First-principles data

Cu₂CaO₃ (space group Pmmn)
functional: HSE06
N(E) within ~0.4 eV of EF: 0.214 states/eV per atom

BiNa₂Cs (space group R3̄m), neutral vacancy on the Cs sublattice (V_Cs), periodic cell with 32 atoms
functional: r2SCAN
calculated largest Eg near the Fermi energy: 0.451 eV
calculated electronic gap between occupied and empty levels: 0.000 eV

Sr2MgZn (space group P4/mmm)
functional: PBEsol
elastic stiffness c33: 29.78 GPa
elastic stiffness c44: 22.41 GPa
VRH Poisson's ratio: 0.246

CuRh₄Zr₅ (110) (space group P4/mmm), film thickness 7.0 Å
functional: HISS
electron work function: 3.93 eV

SrPtAs, (11-20) film, about 11 Å thick (on the ordered crystal's own axes), with Ca for the outermost Sr
functional: PBEsol
N(E) within ~0.2 eV of EF: 0.535 states/eV per atom

MnCu₃La₂Ge₄ (space group P4̄m2)
functional: r2SCAN+rVV10
N(E) within ~0.4 eV of EF: 0.294 states/eV per atom
spin polarization P close to the Fermi level: 14.29 %
max. atomic spin moment ms: 3.930 μ_B

Ca2Nb2O7 (space group Fd-3m), Cu substituting for Nb, 1 in 8
functional: r2SCAN
remark: doubtful: the moment doesn't fit the electron count, so bands are partly filled on this k-mesh
calculated largest Eg near the Fermi energy: 2.359 eV
calculated electronic gap between occupied and empty levels: 0.000 eV
measured: undoped Ca2Nb2O7 (phase not stated): band gap 4.3 eV (powder)

CrMo₈ (space group I4/mmm)
functional: r2SCAN+rVV10
N(E) within ~0.4 eV of EF: 0.625 states/eV per atom

Cs₂AsTe₃ (space group P2₁/c), neutral native Cs interstitial (Csᵢ), 24-atom cell, μi = μi(pure element)
functional: r2SCAN+D3(BJ)
ΔEf: -0.31 eV

ordered Cs₀.₂₅Rb₀.₂₅Li₀.₅Br (space group Amm2), Se-for-Br substitution (Se_Br) (site 2 of 3), 1/16 substitution
functional: HISS
calculated largest Eg near the Fermi energy: 2.734 eV
calculated electronic gap between occupied and empty levels: 2.384 eV
total spin magnetic moment of the cell: 1 μ_B
max. atomic spin moment ms: 0.628 μ_B

Mg2HfSnO6 (space group R3)
functional: HSE06
calculated largest Eg near the Fermi energy: 5.686 eV
calculated electronic gap between occupied and empty levels: 5.686 eV

TaSi₂ (space group P3₂12), Fe-for-Ta substitution (Fe_Ta), 1/9 substitution
functional: r2SCAN
energy of substitution: 2.34 eV

Pt₃Ti₅ (space group P4̄m2)
functional: r2SCAN+rVV10
N(E) within ~0.4 eV of EF: 0.762 states/eV per atom

rutile HfO₂ (001), film thickness 6.4 Å
functional: r2SCAN
average nearest-neighbour interatomic distance: 1.940 angstrom
slab thickness d between the centres of the outermost atoms: 4.934 angstrom
minimum interatomic distance: 1.917 angstrom

ordered Cd₀.₆Zn₀.₄Se₀.₆Te₀.₂S₀.₂ (space group Cm)
functional: Stillinger-Weber (force field)
polycrystalline transverse sound velocity: 2.350 km s⁻¹
Debye temperature derived from elastic moduli: 263.1 K

RhHgF₆ (space group R3̄)
functional: r2SCAN+D3(BJ)-ATM
max. atomic spin moment ms: 0.642 μ_B

CsCl-type InPd, Sn-for-Pd substitution (Sn_Pd), 1/16 substitution
functional: r2SCAN+rVV10
N(E) within ~0.4 eV of EF: 0.309 states/eV per atom

AuCu2Sn3 (space group P-3m1), neutral Au interstitial, 36-atom cell, from the pure elements
functional: r2SCAN+D3(BJ)-ATM
ΔEf: 0.55 eV

MoW₂Ta (space group Fm3̄m)
functional: EAM (force field)
shear modulus (VRH average): 123.3 GPa
Young's modulus E in the Hill approximation: 320.3 GPa
elastic stiffness c11: 419.9 GPa
elastic stiffness c12: 187.1 GPa
elastic stiffness c44: 128.2 GPa
VRH Poisson's ratio: 0.298

ordered In₀.₅Ga₀.₅S (space group Cm), sheet, N = 3 layers
functional: r2SCAN+D3(BJ)
remark: doubtful
ionisation energy: 5.77 eV

InK₆Te₄Cl (space group P6₃mc), Sb-for-Te substitution (Sb_Te) (4-fold site), 1/8 substitution
functional: PBEsol
energy of substitution: 2.11 eV

InPO₄ (100) (space group I4̄), film thickness 5.2 Å
functional: BEEF-vdW
remark: doubtful: it includes the strain energy of another functional's geometry
surface energy γ: 0.37 J m-2

Al₃NiPt (space group P3m1)
functional: MS2
N(E) within ~0.4 eV of EF: 0.230 states/eV per atom

ordered Cu₂Mo₁.₅W₀.₅O₇ (space group P1)
functional: r2SCAN
mean atomic volume: 12.3 Å³/atom

CrRu2 (space group C2/m)
functional: HSEsol
calculated E_gap: 0.00 eV

Zn₃AuRhIrZr₃ (space group P3), neutral Rh-on-Zr antisite defect (Rh_Zr), 27-atom cell, μi = μi(pure element)
functional: PET-OMat-S (machine-learned potential)
ΔEf: 1.73 eV

rhombohedral AlBiO₃ (space group R3c), vanadium-for-Al substitution, dopant: V, 7.14%
functional: HSE06
total spin magnetic moment of the cell: 2 μ_B
max. atomic spin moment ms: 1.827 μ_B

Ga₄Pt₄La₃ (space group C2/m), Au-for-Pt substitution (Au_Pt) (6-fold site), 1/12 substitution
functional: TM
N(E) within ~0.4 eV of EF: 0.508 states/eV per atom

TiTe₂ (space group P6₃mc), As-for-Te substitution (As_Te) (site 1 of 2), 1/16 substitution
functional: HSE06+D3(BJ)
energy of substitution: 0.81 eV

CuV₃ (010) (space group Cmmm), film thickness 5.8 Å
functional: vdW-DF-C09
electron work function: 4.24 eV

Bi4S2TeSeCl4 (space group Cm)
functional: PET-OMAD-S+D3(BJ) (machine-learned potential)
E_f: -0.70 eV atom⁻¹

MgTaRu2 (space group Fm-3m)
functional: HLE17
N(E) within ~0.2 eV of EF: 0.627 states/eV per atom
mean Fermi velocity ⟨vF⟩: 4.605 10⁵ m/s